1. InGaZnO4, recoiling O atom, layered, Ga/Zn-ordered structure, axes b < a < c, bonded to 3 In and 1 Zn, 182-atom cell at 0 K, kicked about 3° off [100], 60° from pointing at a bonded neighbour, on a line that passes 0.9 Å from the In atom 3.9 Å ahead: r2SCAN molecular dynamics (remark: this method missed its lab check in oxides; may depend on the k-points and the cell's size; from the kinematics of one head-on collision with a free atom) kinematic threshold energy Eth of incident H ions for any lasting lattice damage 61.4 eV, kinematic threshold energy Eth of incident He ions for any lasting lattice damage 21.4 eV, kinematic threshold energy Eth of incident B ions for any lasting lattice damage 14.2 eV, kinematic threshold energy Eth of incident F ions for any lasting lattice damage 13.8 eV, kinematic threshold energy Eth of incident Ar ions for any lasting lattice damage 16.8 eV, kinematic threshold energy Eth of incident As ions for any lasting lattice damage 23.6 eV